First-principles data

r2SCAN meta-GGA gives the Cl-O complex (substitutional Cl and off-center substitutional O on two Ni sites) in cubic nickel monoaluminide (NiAl) in #221 (CsCl-type, supercell with 108 lattice sites) (remark: the two sharing one site, which wasn't tried, may be lower) a Cl-O distance (in the most stable configuration found) of 3.03 Å.